First-principles data

With HSE06 hybrid DFT, we obtain for Si on C's site near the interface of nitrided SiO2 on the polar faces of 4H-SiC (5.8 Å into the 4H-SiC from interface 2, the C face, (000-1), of 4H-SiC against nitrided SiO2, at a site bonded to 4 Si) (remark: one site in one model; one charge is only metastable; this method missed its lab check) an E_opt(+2 → +1) above E_V of 4H-SiC of 0.04 eV, an E_rel (q: +2 → +1, after the vertical transition) of 0.28 eV and an offset ΔQ of the potential energy minima in the configuration coordinate diagram, +2/+1 of 0.9 amu^½ Å.